Simulation summary

With LDA, we obtain for the (110) face of MgGa5 [C2/m] (7.3 Å film) a mean density of states in a window of roughly ±0.2 eV centred on EF of 0.288 states/eV per atom. With HISS, we obtain for the (010) face of SrSn5Te6 [C2/m] (13.5 Å film) an ionization potential (IP) of 5.1 eV. With HSE, we obtain for the point defect Va_Sr[0] in Sr2Rh4BiSb3 [C222] (30-atom cell, from the pure elements) (remark: doubtful: it includes the strain energy of another functional's geometry) a formation energy E_f of 3.6 eV. Calculations on the point defect Zn_Ga in YPd3Ga4 [P4/mmm] (1 in 16) with r²SCAN yield an a of 4.101 Å, a unit-cell parameter c of 8.584 Å, an avg. dopant–NN distance (4 neighbors) of 2.559 Å and a volume change per atom of -0.069 %. Calculations on the point defect Ag_Zn in Mg4Zn3O7 [R3] (1 in 6) with LDA yield a total magnetization of the cell of 1 Bohr magnetons and a highest spin moment of any atom of 0.393 Bohr magnetons. Calculations on the point defect Ge_Al (next to 10 Al and 3 Co) in Co2Al5 [P63/mmc] (1 in 20) with vdW-DF-cx (remark: doubtful: it includes the strain energy of another functional's geometry) yield a ΔE_sub of 0.7 eV. Calculations on SrMg2Rh2 [P4/mbm] with GGA-PBEsol yield a c33 of 124.7 GPa, a c44 of 29.41 GPa, a Poisson's ratio νH in the Hill approximation of 0.296, a longitudinal wave velocity of the polycrystalline aggregate of 4.607 km s⁻¹, a polycrystalline shear wave velocity of 2.481 km s⁻¹ and a Debye temperature from elastic constants of 311.9 K. Calculations on W4Sn2TeS7Se4 [P1] (far pair) with HSE (remark: doubtful: the cells may differ in a second way, such as a distortion that only some of them made, so their differences needn't come from the stated change) yield a calculated largest energy gap near the Fermi level of 0.771 eV and a calculated ε(lowest unoccupied) − ε(highest occupied) of 0.771 eV.